Computed values

According to r2SCAN+rVV10, Zn_2 cluster adsorbed on Ti(0001) (not reacted with the substrate) (remark: this method missed its lab check; the slab's magnetism may be an artefact) has an E(heaped or upright) − E(flat-lying) of 1.28 eV.
At the r²SCAN level, the F–Nb complex (F$_\text{O}$–Nb$_\text{Zr}$) in monoclinic zirconia (lowest-energy structure taken separately for each charge) (remark: the supercell may bias an open shell's anisotropy; not checked against measurements) shows a lowest principal elastic dipole moment at charge 0 (positive sign: defect expands the lattice) of -1.6 eV, a second-largest principal component of the elastic dipole tensor for charge state 0 (positive if the defect expands the lattice) of 0.6 eV and a largest eigenvalue of the defect force-dipole tensor at charge 0 (positive when the defect expands the lattice) of 3.8 eV.
At the r2SCAN+rVV10 on rescaled r2SCAN geometries level, I trapped at a vacancy of Ti in TiSi2 in Cmcm (I next to 10 Si and 3 Ti, one Si atom moved from its own site to a site of Ti) (remark: not checked against measurements; the lowest interstitial has a host atom off its site, which may take a high barrier to reach; the small cell strains the interstitial, raising its energy) shows a vacancy trapping energy of interstitial iodine neglecting zero-point energy (positive when trapping is favorable) of 3.27 eV and a zero-point-corrected vacancy binding energy E$_{bind}$ of interstitial I (ZPE from r2SCAN, positive when binding is favorable) of 3.27 eV.
At the harmonic transition-state theory on RPBE//rev-vdW-DF2 level, CH$_{2}$CHCH$_{2}$* → CH$_{2}$CHCH* + H* on N/Ti-terminated TiN(100) shows a base-10 logarithm of the forward reaction rate constant in s⁻¹ at 200 °C of -6.5, a base-10 logarithm of the forward reaction rate constant in s⁻¹ at 300 °C of -3.2, a base-10 logarithm of the forward reaction rate constant in s⁻¹ at 400 °C of -0.8 and a log10 of the backward rate constant in site⁻¹ s⁻¹ at 300 °C and unit coverages of 8.4.